{"compound": "trigonal Sn2PtS3Se3", "space_group": "P3m1, trigonal", "system": "+2.4% uniaxial deformation along [0001]", "method": "r2SCAN+D3(BJ)", "calculated band gap [eV]": 0.56}
{"compound": "VSe2", "space_group": "R3m", "method": "r2SCAN+D3(BJ)", "largest spin moment on one atom [μB]": 1.103}
{"compound": "trigonal Ac2O3", "space_group": "P-3m1, trigonal", "system": "at 4 gigapascals", "method": "HSE06", "calculated band gap [eV]": 5.14}
{"compound": "rhombohedral Cd2BiSbO6", "space_group": "R-3, rhombohedral", "system": "at the lattice parameters of Zn2BiSbO6", "method": "PBEsol", "static dielectric constant": 22.5}
{"compound": "orthorhombic ZrTa2C", "space_group": "Cmmm, orthorhombic", "system": "+2% (001) biaxial strain, out-of-plane dimension fixed", "method": "HISS", "lowest optical phonon at the zone centre (negative if imaginary) [cm⁻¹]": 127.2}
{"compound": "hexagonal YFI2", "space_group": "P6_3/mmc, hexagonal", "method": "LDA", "elastic constant C13 [GPa]": 11.81, "elastic constant C33 [GPa]": 36.98, "elastic constant C44 [GPa]": 9.68, "Poisson's ratio (Hill average)": 0.276}
{"compound": "tetragonal Hf3Zn2In", "space_group": "P4/mmm, tetragonal", "method": "HSE06", "volume [Å³/atom]": 19.2}
{"compound": "tetragonal YRu2Sb2", "space_group": "I4/mmm, tetragonal", "method": "r2SCAN", "remark": "without LO-TO splitting", "highest zone-center phonon [cm-1]": 261}
{"compound": "Mg4SeO3", "space_group": "Pm-3m", "method": "mTASK", "electron effective mass [m_e]": 0.32}
{"compound": "monoclinic KRbLaBiSe4", "space_group": "P2/m, monoclinic", "method": "r2SCAN", "mean electronic relative permittivity": 6.100, "long-wavelength refractive index (mean over directions)": 2.470}
{"compound": "monoclinic AlGa2PO7", "space_group": "Cm, monoclinic", "method": "PBEsol", "lowest optical phonon at the zone centre (negative if imaginary) [cm⁻¹]": 67.82, "mean electronic relative permittivity": 3.294, "long-wavelength refractive index (mean over directions)": 1.815}
{"compound": "rhombohedral Pt4S7Te", "space_group": "R3m, rhombohedral", "method": "r2SCAN", "bulk modulus [GPa]": 58}
{"compound": "antiperovskite Sr3SnO", "space_group": "Pm-3m, cubic", "method": "HSE06", "calculated band gap [eV]": 0.22}
{"compound": "orthorhombic CdBe3SeTe3", "space_group": "Amm2, orthorhombic", "method": "PBEsol", "static dielectric constant": 9.4}
{"compound": "tetragonal Cr4Mg", "space_group": "I4/m, tetragonal", "method": "MACE-MPA-0 (machine-learned potential)", "volume [Å³/atom]": 13.1}
{"compound": "rhombohedral AuGePSe", "space_group": "R3m, rhombohedral", "method": "PET-OMat-S (machine-learned potential)", "shear modulus (Hill average) [GPa]": 14.12, "Young's modulus (Hill average) [GPa]": 39.25, "elastic constant C11 [GPa]": 68.33, "elastic constant C12 [GPa]": 43.43, "elastic constant C13 [GPa]": 55.47, "elastic constant C33 [GPa]": 121.6}
{"compound": "monoclinic Ra2LaBiO6", "space_group": "C2/m, monoclinic", "method": "PBEsol", "remark": "doubtful", "hole mass (harmonic mean over directions) [m_e]": 3.438}
{"compound": "orthorhombic Mg3ZnS2Te2", "space_group": "Pmm2, orthorhombic", "method": "rSCAN", "calculated band gap [eV]": 2.24}
{"compound": "Pd3Ga", "space_group": "Pm-3m", "method": "MACE-MPA-0 (machine-learned potential)", "lowest optical phonon at the zone centre (negative if imaginary) [cm⁻¹]": 95.03}
{"compound": "tetragonal Sc2TiN3", "space_group": "I4/mmm, tetragonal", "method": "SevenNet-l3i5 (machine-learned potential)", "formation energy [eV/atom]": -1.88}
{"compound": "Ti2Mo2Ru", "space_group": "I4/mmm", "method": "rMS-RPBEl", "density of states within about 0.2 eV of the Fermi level [states/eV per atom]": 0.486}
{"compound": "rhombohedral Cs2K2CdP2", "space_group": "R-3m, rhombohedral", "method": "SCAN+rVV10", "formation energy [eV/atom]": -0.45}
{"compound": "cubic VW", "space_group": "Fd-3m, cubic", "system": "SL with (m, n) = (2, 2)", "method": "HSE12s+SOC", "density of states within about 0.4 eV of the Fermi level [states/eV per atom]": 0.880}
{"compound": "tetragonal TiTa3", "space_group": "P4/mmm, tetragonal", "method": "PBEsol", "volume [Å³/atom]": 17.3}
{"compound": "monoclinic ScHfP2", "space_group": "C2/m, monoclinic", "method": "PBEsol", "density of states within about 0.4 eV of the Fermi level [states/eV per atom]": 0.337}
{"compound": "trigonal KPtO6I", "space_group": "P312, trigonal", "system": "under biaxial strain of +0.75% in the (11-20) plane", "method": "r2SCAN", "lowest optical phonon at the zone centre (negative if imaginary) [cm⁻¹]": 102.0, "mean electronic relative permittivity": 3.777, "long-wavelength refractive index (mean over directions)": 1.944}
{"compound": "trigonal InAl3Sb4", "space_group": "P3m1, trigonal", "method": "PBEsol", "remark": "without LO-TO splitting", "highest zone-center phonon [cm-1]": 319}
{"compound": "orthorhombic Ba2ZnSi", "space_group": "Amm2, orthorhombic", "method": "SevenNet-0 (machine-learned potential)", "volume [Å³/atom]": 34.5}
{"compound": "orthorhombic Zn4AlGa3O10", "space_group": "Fmm2, orthorhombic", "method": "HSE06", "calculated band gap [eV]": 2.42}
{"compound": "tetragonal GeSi5", "space_group": "I-4m2, tetragonal", "system": "-1.6% uniaxial deformation along [001]", "method": "GFN1-xTB (tight binding)", "energy relative to the unstrained cell [meV/atom]": 1.491, "uniaxial stress, positive in tension [GPa]": -1.319}
{"compound": "AgAuCaGeTe4", "space_group": "I-4", "method": "r2SCAN0", "volume [Å³/atom]": 33.7}
{"compound": "hexagonal In2O3", "space_group": "P6_3/mmc, hexagonal", "method": "r2SCAN", "lowest optical phonon at the zone centre (negative if imaginary) [cm⁻¹]": 68.56}